Calculated properties

monoclinic hafnium(IV) oxide, In–vacancy complex (In_Hf–v_O), 3-coordinate O site, mean O–Hf bond length 2.08 Å, spin-only moments 0 μB (charge -1) and 1 μB (charge -2); DFT-HSE06 (remark: such barriers missed their lab check, and real ones can be far lower); classical capture barrier from the configuration-coordinate curves (electron capture at charge -1): 0.11 eV